formula	case	method	remark	TS energy shift, covered minus clean surface, gas-referenced [eV]
decomposition of CH₃OH* to CH₂OH* + H* on the (321) surface of molybdenum precovered with ethylbenzene at 1.2 molecules per square nanometer	1.67 nm² cell, PhEt: ethylbenzene	RPBE//rev-vdW-DF2	the clean surface's cell may differ in width	0.25
CH₃CH(CH₃)OH* → CH₃CH(CH₃)O* + H* on Rh(111) precovered with 3.0 CH₂CHCH₂/nm²	supercell area of 1.01 nm²	optB88-vdW//rev-vdW-DF2	the same calculation in rev-vdW-DF2 missed its lab check on clean surfaces' barriers; it binds differently on the clean surface	0.04
splitting of Nb(CH₃)₃Cl₂* into Nb(CH₃)₂Cl₂* and CH₃* on the silicon-terminated (10-12) face of NbSi₂ already carrying 7.8 adsorbed chlorine atoms per square nanometer	supercell area of 1.53 nm²	r2SCAN+rVV10//rev-vdW-DF2	the same calculation in rev-vdW-DF2 missed its lab check on clean surfaces' barriers; the layer has a lower arrangement that the search missed; the surface itself rearranges; DFT didn't follow the whole path; it binds differently on the clean surface	1.61
the reaction SiH3N(CH3)2* → SiH2N(CH3)2* + H* on Si-terminated TaSi2(10-12) precovered with 7.9 CH3O per nm²	1.53 nm² cell	rev-vdW-DF2	this method missed its lab check on clean surfaces' barriers; the layer has a lower arrangement that the search missed; the surface itself rearranges; counts from the reactant's rearranged layer; the top may be too high, as its layer is in a higher form than the reactant's; the search may have missed a lower arrangement of the layer; may include a further rebuilding of the surface; it binds differently on the clean surface	2.30
SiH₃N(CH₃)₂* → SiH₂N(CH₃)₂* + H* on Ni-precovered, Si-terminated NiSi₂(111) (15.6 Ni/nm²)	supercell area of 1.15 nm²	r2SCAN+rVV10//rev-vdW-DF2	the same calculation in rev-vdW-DF2 missed its lab check on clean surfaces' barriers; it binds differently on the clean surface	-1.54
the reaction N2H4* → NH2NH* + H* on Ru(10-15) precovered with 1.8 acac per nm²	1.69 nm² cell, acac: acetylacetonate	rev-vdW-DF2	this method missed its lab check on clean surfaces' barriers; the clean surface's cell may differ in width	-0.32
the reaction Si2H6* → 2 SiH3* on Ni/Si-terminated NiSi(111) precovered with 1.7 CH2CHCH2 per nm²	1.16 nm² cell	RPBE//rev-vdW-DF2	the saddle has no imaginary mode on a rigid slab; the surface itself rearranges; an earlier saddle may be higher; it binds differently on the clean surface	-0.34
reaction SiH3CH3* → SiH2CH3* + H* on Si-terminated MnP-type RhSi(011) (axes b < a < c) precovered with 8.8 CH3 per nm²	supercell area of 1.58 nm²	r2SCAN+rVV10//rev-vdW-DF2	the same calculation in rev-vdW-DF2 missed its lab check on clean surfaces' barriers; the layer has a lower arrangement that the search missed; the barrier may be too high, as the path starts above the reactants' lowest state; counts from the reactant's rearranged layer; the top may be too high, as its layer is in a higher form than the reactant's; the search may have missed a lower arrangement of the layer; it binds differently on the clean surface	1.47
reaction Ir(EtCp)(CO)2* → Ir(cyclo[C(CHCH3)CHCHCHCH])(CO)2* + H* on Ir(111) precovered with 5.6 CO per nm²	supercell area of 1.61 nm²	r2SCAN+rVV10//rev-vdW-DF2	the same calculation in rev-vdW-DF2 missed its lab check on clean surfaces' barriers; it binds differently on the clean surface	1.07
the reaction AlH3(N(CH3)3)* → AlH3* + N(CH3)3* on Al/Ni-terminated NiAl(110) precovered with 2.1 PF3 per nm²	0.94 nm² cell	rev-vdW-DF2	this method missed its lab check on clean surfaces' barriers; only an estimate, as no saddle converged; the clean surface's value is doubtful	-0.12
the reaction SiH3Cl* → SiH3* + Cl* on Ru/Si-terminated CsCl-type RuSi(110) precovered with 16.5 Ru per nm²	0.97 nm² cell	RPBE//rev-vdW-DF2	the surface itself rearranges; the program warned about an electronic state; only an estimate, as no saddle converged; a reactant or product has no intact minimum; it binds differently on the clean surface	0.02
reaction Ru(C6H6)(chd)* → Ru(chd)* + C6H6* on Al-terminated RuAl(100) precovered with 4.3 C2H5 per nm²	1.61 nm² cell, chd: 1,3-cyclohexadiene	rev-vdW-DF2	this method missed its lab check on clean surfaces' barriers; the barrier may be too high, as the path starts above the reactants' lowest state; the saddle has no imaginary mode on a rigid slab; the clean surface's value is doubtful	0.46
reaction Al(CH3)2Cl* → Al(CH3)Cl* + CH3* on Al/Sc-terminated Al3Sc(111) precovered with 2.5 (MeCp) per nm²	supercell area of 2.03 nm²	optB88-vdW//rev-vdW-DF2	the same calculation in rev-vdW-DF2 missed its lab check on clean surfaces' barriers; the surface itself rearranges; the layer rearranges into a higher form than its reference, and a lower one may exist; may include a further rebuilding of the surface; the clean surface's cell may differ in width	0.60
step MoBr₄* + Si* → MoBr₃* + SiBr* on Si-terminated tetragonal MoSi₂(112) at a pre-existing Si coverage of 16.9 per nm²	supercell area of 1.24 nm²	optB88-vdW//rev-vdW-DF2	the same calculation in rev-vdW-DF2 missed its lab check on clean surfaces' barriers; the layer has a lower arrangement that the search missed; the surface itself rearranges; the layer rearranges into a lower form than its reference; the clean surface's value is doubtful	-0.70
surface step Ti(CH₃)Cl₃* + H* → Ti(CH₃)Cl₂* + HCl* on the Al-terminated Al₃Ti(110) surface carrying 17.1 preadsorbed H per nm²	supercell area of 1.4 nm²	optB88-vdW//rev-vdW-DF2	the same calculation in rev-vdW-DF2 missed its lab check on clean surfaces' barriers; the barrier may be too high, as the path starts above the reactants' lowest state; the surface itself rearranges; the layer rearranges into a higher form than its reference, and a lower one may exist; the search may have missed a lower arrangement of the layer; a lower path, on which other bonds change too, may exist; it binds differently on the clean surface	1.63
the reaction MoO2Br2* → MoOBr2* + O* on Si-terminated Mo3Si(110) precovered with 17.7 Mo per nm²	1.35 nm² cell	optB88-vdW//rev-vdW-DF2	the same calculation in rev-vdW-DF2 missed its lab check on clean surfaces' barriers; the barrier may be too high, as the path starts above the reactants' lowest state; the clean surface's value is doubtful	-4.43